At the GFN1-xTB (tight binding) level, rhombohedral ordered Sn$_{0.3}$Si$_{0.7}$ in R3m ((0001) in-plane biaxial strain of +0.75%) shows an energy relative to the unstrained cell of 0.884 meV/atom and a mean in-plane stress, positive in tension of 0.846 GPa.

At the r²SCAN level, WS3 in Pm-3m (+2.4% biaxial strain in the (111) plane, other dimensions held) (remark: without LO-TO splitting) shows a top optical phonon of 312 cm⁻¹.